Simulation summary

NiHf4Ge (I422) by r2SCAN => density of states within about 0.4 eV of the Fermi level 0.999 states/eV per atom, energy of mixing from Hf2Ge and Hf2Ni in the I4/mcm structure 49.38 meV/atom
Ta4CoP (P4/mcc) by HSE06 => density of states within about 0.4 eV of the Fermi level 0.430 states/eV per atom
Ca5NbN4F2 (Amm2), neutral Ca interstitial, 36-atom cell, from the pure elements by r²SCAN+SOC (remark: doubtful: it includes the strain energy of another functional's geometry) => defect formation energy 1.85 eV
Zr2NiCu (P21/m), (001) surface, 11.9 Å film by r²SCAN+rVV10+SOC => density of states within about 0.2 eV of the Fermi level 0.891 states/eV per atom
MgCaSi2P4 (I-4) by optB88-vdW => hole mass (harmonic mean over directions) 0.453 m_e
Ta2CdBr6 (C2/m) by LDA => density of states within about 0.4 eV of the Fermi level 0.397 states/eV per atom
Ti2Te3 (C2/m) by HSE06 (remark: doubtful: it includes the strain energy of another functional's geometry) => energy of formation -0.80 eV/atom
V2In2O7 (110) (C2/m), t_film = 10.3 Å by HSE06 => ionization energy 5.97 eV
CoPTe (Pmn2_1) by BEEF-vdW => calculated band gap 0.00 eV
Ga6Mn5 (010) (Immm), t_film = 9.2 Å by r²SCAN+rVV10 => work function 4.25 eV
TiTa (Cmmm) by HSE06 => density of states within about 0.2 eV of the Fermi level 1.096 states/eV per atom
Ga3Ag3Mg (10-11) (R-3m), t_film = 12.6 Å by PET-OMAD-S (machine-learned potential) => surface energy 0.63 J/m2
Ca2CdSbBi (100) (Cmc2_1), t_film = 4.7 Å by HSE06 => calculated smallest direct gap 1.179 eV
BiSnInAu3 (R3), neutral point defect In_Bi, 24 atoms/cell by r²SCAN+D3(BJ)-ATM => density of states within about 0.4 eV of the Fermi level 0.403 states/eV per atom
TlBi2Cl7 (P-1), neutral Cl vacancy (site 2 of 7), 40-atom cell, from the pure elements by LDA (remark: doubtful: it includes the strain energy of another functional's geometry) => defect formation energy 3.28 eV
Fe2Pd5 (C2/c), (001) surface, 7.0 Å film by PET-OMat-S (machine-learned potential) => surface energy 1.69 J/m2
SnRhIrLaP (P4/nmm) by PET-OMat-S (machine-learned potential) => energy of formation -0.89 eV/atom
VAu3 (P63/mmc), (0001) surface, 4.6 Å film by MS-PBEl (remark: not the ground state) => net moment 0.77 μB/atom
CoSb2O3Br2, point defect Pb_Sb in a sheet, 25% Pb doping by rev-vdW-DF2 (remark: not the ground state; doubtful) => calculated widest gap near the Fermi level 0.782 eV
Cr4VTe8 (P-3m1) by r2SCAN => density of states within about 0.4 eV of the Fermi level 0.433 states/eV per atom, spin polarisation near the Fermi level 63.32 %, largest spin moment on one atom 3.449 μB
Pt3NiTi4Ge4 (P-43m) by HSE06 => density 9.315 g/cm³, mean distance to the nearest neighbour 2.488 Å, lattice constant a 5.855 Å, mean distance from Pt to its 8 nearest neighbours 2.559 Å, mean distance from Ni to its 8 nearest neighbours 2.465 Å
VTi2ZrN4 (F222), neutral point defect Va_Zr, 32 atoms/cell by r²SCAN+rVV10 => density of states within about 0.4 eV of the Fermi level 0.314 states/eV per atom, net spin moment of the cell 0.001 μB, largest spin moment on one atom 1.655 μB
Zn5Co2La, thin (010)-oriented layer, slab thickness of about 7 Å, indexed in the ordered cell, Zn atoms nearest the surface replaced with Cd by WC => density of states within about 0.2 eV of the Fermi level 0.626 states/eV per atom
K2HOBr (100) (P2_1/m), t_film = 12.6 Å by r2SCAN => electron affinity 0.66 eV